First-principles data

Formula  Symmetry  Case  Functional  Result
Al2In2As3Sb  No. 8  -  DFT (PBEsol)  calculated band gap Eg 0.29 eV
In4AlPAs4  Imm2  +2% uniaxial strain along [100]  HSE06 hybrid DFT  longest As bond length in the first coordination shell 2.649 angstrom; mean transverse normal strain -0.535 %